Simulation summary

crystal; case; functional; remark; thermochemical threshold energy at 0 K [eV]
gas-phase dissociative ionization e⁻ + AlH(NHMe) → Al(NHMe) + H⁺ + 2 e⁻; -; r²SCAN-D4//ωB97X-D3(BJ); not checked against measurements; 15.63
Cl⁻ production by DEA to gas-phase TaCl2(OH) with TaCl(OH) as the neutral fragment; -; B2GP-PLYP-D3(BJ)//ωB97X-D3(BJ); "not checked against measurements; a ground state's spin is unsure"; 1.44
F⁻ production by DEA to gas-phase SbF4 with SbF3 as the neutral fragment; -; ωB97M-V//ωB97X-D3(BJ); not checked against measurements; -1.70
F⁻ production by DEA to gas-phase ZrH2F2 with ZrH2F as the neutral fragment; -; B2GP-PLYP-D3(BJ)//ωB97X-D3(BJ); not checked against measurements; 3.56
gas-phase dissociative electron attachment e⁻ + Ge(OEt)4 → Ge(OEt)3⁻ + OEt; -; B2GP-PLYP-D3(BJ)//ωB97X-D3(BJ); "not checked against measurements; a structure keeps a stray imaginary mode"; 1.42
the gas-phase dissociative electron attachment e⁻ + InMeF2 → InMeF⁻ + F; -; CCSD(T)//ωB97X-D3(BJ); not checked against measurements; 2.86
gas-phase dissociative electron attachment e⁻ + Rh(MeCp)(cod) → Rh(cod) + MeCp⁻; cod: 1,5-cyclooctadiene; ωB97M-V//ωB97X-D3(BJ); not checked against measurements; 2.31
gas-phase dissociative electron attachment e⁻ + ZrCl3(NEtMe) → ZrCl3⁻ + NEtMe; -; PBE0-D3(BJ)//ωB97X-D3(BJ); "not checked against measurements; a ground state's spin is unsure"; 2.49
gas-phase dissociative electron attachment e⁻ + ScCl3(SMe2) → ScCl2(SMe2) + Cl⁻; -; ωB97M-V//ωB97X-D3(BJ); not checked against measurements; 1.68
the gas-phase dissociative electron attachment e⁻ + MoF3Cl → MoF2Cl⁻ + F; -; ωB97M-V//ωB97X-D3(BJ); not checked against measurements; 2.85
gas-phase dissociative electron attachment e⁻ + GaMeI → GaI + CH3⁻; -; ωB97M-V//ωB97X-D3(BJ); not checked against measurements; 0.86
gas-phase ion-pair formation e⁻ + SiH2(NsBu2) → SiH(NsBu2)⁺ + H⁻ + e⁻; -; PBE0-D3(BJ)//ωB97X-D3(BJ); not checked against measurements; 8.92
Cl⁻ production by DEA to gas-phase TeHCl with TeH as the neutral fragment; -; PBE0-D3(BJ)//ωB97X-D3(BJ); not checked against measurements; -1.01
gas-phase dissociative ionization e⁻ + InMe2(OH2) → InMe(OH2)⁺ + CH3 + 2 e⁻; -; r²SCAN-D4//ωB97X-D3(BJ); not checked against measurements; 7.77
gas-phase ion-pair formation e⁻ + IrMe(CO)2 → Ir(CO)2⁻ + CH3⁺ + e⁻; -; PBE0-D3(BJ)//ωB97X-D3(BJ); not checked against measurements; 10.34
gas-phase dissociative ionization e⁻ + MgCl(OEt) → Mg(OEt)⁺ + Cl + 2 e⁻; -; ωB97M-V//ωB97X-D3(BJ); not checked against measurements; 12.06
the gas-phase dissociative electron attachment e⁻ + TeHPh → TePh⁻ + H; -; ωB97M-V//ωB97X-D3(BJ); not checked against measurements; 0.57
the gas-phase dissociative ionization e⁻ + Ni(CO)3(N2) → Ni(CO)2(N2)⁺ + CO + 2 e⁻; -; ωB97M-V//ωB97X-D3(BJ); "not checked against measurements; far from the other functionals; the double hybrid and the other functionals disagree"; 8.18
the gas-phase dissociative ionization e⁻ + SiF2(NHtBu) → SiF2 + NHtBu⁺ (rearranged) + 2 e⁻; -; ωB97M-V//ωB97X-D3(BJ); not checked against measurements; 7.07
F⁻ production by DEA to gas-phase FSO3H with SO2(OH) as the neutral fragment; parent molecule: fluorosulfonic acid; PBE0-D3(BJ)//ωB97X-D3(BJ); not checked against measurements; 1.19
gas-phase electron-impact dissociative ionization SiHClI2 + e⁻ → Cl⁺ + SiHI2 + 2e⁻; -; PBE0-D3(BJ)//ωB97X-D3(BJ); not checked against measurements; 17.33
gas-phase dissociative ionization e⁻ + WF5(OiPr) → WF5 + OiPr⁺ (rearranged) + 2 e⁻; -; ωB97M-V//ωB97X-D3(BJ); not checked against measurements; 9.43
gas-phase electron-impact dissociative ionization TaO2F + e⁻ → O⁺ + TaOF + 2e⁻; -; ωB97M-V//ωB97X-D3(BJ); "not checked against measurements; spin-contaminated"; 20.45
H⁻ production by DEA to gas-phase AlHBr with AlBr as the neutral fragment; -; PBE0-D3(BJ)//ωB97X-D3(BJ); not checked against measurements; 0.97